{"formula": "(101)-oriented alpha-cristobalite SiO2 with a silanol number of 4.9 OH/nm2 (all single silanols)", "case": "reaction O-Ge(OEt)3* + Te(SiMe3)2 → O-Ge(OEt)2(Te(SiMe3))* + SiMe3(OEt) (ligand swap with a co-reactant; following O-H* + Ge(OEt)4 → O-Ge(OEt)3* + EtOH; the grafted Ge is bonded to one O of the surface), 1.63 nm² supercell", "xc": "HSE06-D3(BJ)//r²SCAN+rVV10 with a ωB97M-V cluster correction", "remark": "not checked against measurements", "reactant adsorption energy (negative if bound) [eV]": -0.77, "E(separated products) − E(separated reactants) [eV]": -0.84, "ΔE (separated reactants → adsorbed products, before desorption) [eV]": -1.51, "desorption energy E_des of the gaseous product [eV]": 0.67}
{"formula": "clean adatom-covered Si(111)-(2×2) surface", "case": "reaction PH2C(CH3)3(g) → PHC(CH3)3* + H* (dissociative adsorption; PHC(CH3)3 goes to the Si rest atom and H to the Si adatom) at an adatom and the nearest rest atom (bare Si and bare Si), 1.54 nm² surface cell", "xc": "rev-vdW-DF2//r²SCAN+rVV10", "remark": "not checked against measurements; the path was followed in a higher electronic state; the surface has already gained unpaired spins", "adsorption energy before reaction (negative if bound) [eV]": -0.95}